DFT results

We ran LDA+U on VPb2Cl6 in C2/m (remark: doubtful) and found that its mean electron mass is 0.91 electron masses. When SSe$_{5}$Sn$_{3}$ in R3, no. 146 is calculated with rVV10 (remark: doubtful: the gap is so narrow that the bands may be inverted), the mean electron mass is 0.27 electron masses. When MgO$_{6}$Sb$_{2}$ in P$\bar{3}$1m, no. 162 is calculated with DFT (r2SCAN), the mean electron mass is 0.33 electron masses. When the tin cadmium zinc selenide SnCdZn$_{6}$Se$_{8}$ in P$\bar{4}$2m, no. 111 is calculated with LMBJ, the mean electron mass is 0.31 electron masses. We ran r2SCAN-L on the cesium gold fluoride Cs$_{2}$AuF in R$\bar{3}$m, no. 166 and found that its mean electron mass is 0.47 electron masses. When O$_{8}$PbSi$_{2}$Sn in Cmmm, no. 65 is calculated with DFT (LDA), the mean electron mass is 0.24 electron masses. When C$_{5}$Si$_{4}$Ti in P3m1, no. 156 is calculated with hybrid DFT (HSE06), the mean electron mass is 1.05 electron masses. When the potassium calcium chloride K$_{2}$CaCl$_{4}$ in C2/m, no. 12 is calculated with DFT (r2SCAN) (remark: doubtful), the mean electron mass is 0.96 electron masses. When ZrSnS2Se2 in Imm2 is calculated with DFT (r2SCAN), the mean electron mass is 0.26 electron masses. When NaMg4PAs2 in P4/mmm is calculated with mBJ, the mean electron mass is 0.47 electron masses. We ran hybrid DFT (HSE06) on the potassium vanadium oxide K$_{3}$VO$_{4}$ in Imm2, no. 44 and found that its mean electron mass is 0.70 electron masses. When NbPtGa intermetallic in F$\bar{4}$3m, no. 216 is calculated with MS-PBEl, the mean electron mass is 0.14 electron masses. When the barium strontium nickel oxide Ba$_{2}$SrNiO$_{4}$ in C2/c, no. 15 is calculated with DFT (PBEsol), the mean electron mass is 2.63 electron masses. When the lanthanum yttrium thallium selenide La$_{2}$YTl$_{3}$Se$_{6}$ in C2/m, no. 12 is calculated with DFT (PBEsol), the mean electron mass is 0.70 electron masses. We ran DFT (PBEsol) on SrLi2SiTe4 in I222 and found that its mean electron mass is 0.31 electron masses. When NaLi3HfS4 in P-43m is calculated with r2SCAN+D3(BJ), the mean electron mass is 1.06 electron masses.